unsupported (001) nanosheet comprising 7 cationic layers of orthorhombic Pca21-ZrO$_2$, polar axis ∥ c, adsorbate-free, P+ and P− faces refer to the as-cut slab
functional: r2SCAN+rVV10
remark: not checked against measurements; the film left that phase as it relaxed, and what it became depends on the search
vacuum level (VL) offset of the +P face with respect to the −P face: 0.02 eV

freestanding HfO$_2$ thin film with (111) orientation and 5 cation layers derived from the R3 bulk structure, Miller indices referred to the 5.1 × 5.1 × 5.1 Å cell, 4 H$_2$O per face per 44 Å² surface cell, face labels follow the polarization of the film as cut
functional: PBEsol on r2SCAN+rVV10 geometries
remark: not checked against measurements; the film left that phase as it relaxed, and what it became depends on the search; some molecules are loosely bound and turn easily; sensitive to the arrangement of H
vacuum level (VL) offset of the +P face with respect to the −P face: 0.76 eV